- clean Ni(111), ordered monolayer of the carboxylic acid C12H25NO2 (R-COOH → RCOO* + ½ H2, R = 11-aminoundecyl), coverage 5.5 molecules nm⁻², 2 per surface cell: r²SCAN+rVV10 on rev-vdW-DF2 geometries (remark: not checked against measurements; uncertain by about 0.2 μB) spin moment of the ferromagnetic slab after coating minus that before 0.0 μB per molecule
- clean Co(0001), ordered monolayer of the carboxylic acid C7H5F9O2 (R-COOH → RCOO* + ½ H2, R = 1H,1H,2H,2H-perfluorohexyl), coverage 3.17 molecules nm⁻², 1 per surface cell: BEEF-vdW on rev-vdW-DF2 geometries (remark: not checked against measurements; uncertain by about 0.2 μB) spin moment of the ferromagnetic slab after coating minus that before 0.0 μB per molecule